Simulation summary

DFT-r2SCAN gives Nb on Cu's site in Cu2O in Pn-3m a Bader charge of the Nb atom (defect charge 0) of 1.57 e, a Bader charge of the Nb atom (defect charge -1) of 1.52 e and a Bader charge of the Nb atom (defect charge -2) of 1.70 e.

DFT-r2SCAN gives niobium at the boron position in Al7BN8 in Cm, No. 8 (alloy with an ordered atomic arrangement) a Bader charge of the Nb atom (defect charge +2) of 2.44 e, a Bader charge of the Nb atom (defect charge +1) of 2.12 e, a Bader charge of the Nb atom (defect charge 0) of 1.75 e and a Bader charge of the Nb atom (defect charge -1) of 1.35 e.